## triclinic C23H11F5O2S2 (#2), at 2 GPa
sX-LDA results
calculated band gap: 1.69 eV